Within r²SCAN+rVV10, OH-terminated Si(111) (one OH per top Si) with 5.2 OH per nm² replaced by Cl (lateral cell area of 1.15 nm²) (remark: this method missed its lab check on level shifts) is found to have a shift of the vacuum level from the unmodified surface (against the potential deep in the slab) of 1.09 eV.

Within r²SCAN+rVV10, initially bare GaN(10-10), after replacing 1.0 N per nm² by 3 Br each (0.99 nm² cell) is found to have a shift of the vacuum level from the unmodified surface (against the potential deep in the slab) of 1.08 eV.

the dimerized Ge(100)-(2×1) surface with one H per dimer atom, after 1.6 O/nm² are adsorbed (lateral cell area of 1.28 nm²) was studied in r²SCAN+rVV10 (remark: a rebuilt layer, which a real surface needn't reach; this method missed its lab check on level shifts), where its shift of the vacuum level from the unmodified surface (against the potential deep in the slab) equals 0.06 eV.

a rearranged configuration of a-SiO$_{2}$ with free surface OH after HF adsorption at 1.4 molecules/nm² (lateral cell area of 1.45 nm²) was studied in HSE06//r²SCAN+rVV10 (remark: a rebuilt layer, which a real surface needn't reach; one patch of a glass that a learned potential made), where its shift of the vacuum level from the unmodified surface (against the potential deep in the slab) equals 0.07 eV.